Simulation summary

[HSE06] wurtzite ZnO in P6_3mc, nearest-neighbor Si(Zn)–Ag(Zn) pair, charge +2, spin 1/2, about C1 symmetry, nucleus: Ag with 3 O at 2.06 to 2.13 Å, part of the defect and with the most spin (remark: transition-metal guests' couplings missed their lab check; the orbital term is left out, and may be large): principal value of A(¹⁰⁷Ag) closest to zero = 67.2 MHz, ¹⁰⁷Ag HFC tensor eigenvalue with the second-largest absolute value = 71.5 MHz, largest-magnitude principal value of the ¹⁰⁷Ag hyperfine tensor = 152 MHz, core-polarization part of the isotropic ¹⁰⁷Ag hyperfine coupling = 15.7 MHz